Simulation summary

Al3Ga2Li5S10 [C2, no. 5]
functional: DFT-PBE
magnetic moment: 0.0 Bohr magnetons per atom

ReCr3N [P4/mmm, no. 123]
functional: DFT-r2SCAN
atomic volume: 11 Å³/atom

CdI2-type VI2 [P-3m1, no. 164], double counting: following, kelvin: 600
functional: PBEsol+DMFT at 600 K
DMFT magnetic-ion character of the band-edge states (lesser of the two edge values, 0 if there is no gap or a broad band defines it): 82 %

LiS [I4/mcm, no. 140]
functional: DFT-HSE06
magnetic moment: 0.0 Bohr magnetons per atom

RuUAs2 [P4/nmm, no. 129]
functional: DFT-r2SCAN
magnetic moment: 0.0 Bohr magnetons per atom

AgCl [P3m1, no. 156]
functional: DFT-HSE06
calculated minimum direct band gap: 0.92 eV
experiment: AgCl (Fm-3m): smallest direct gap = 5.15 eV (single crystal, direct transition at zone centre)

Ba2Mg14Al3 [R-3m]
functional: DFT-PBEsol
magnetic moment: 0.0 Bohr magnetons per atom

MgBe2Al2N4 [P-3m1]
functional: DFT-PBEsol
magnetic moment: 0.0 Bohr magnetons per atom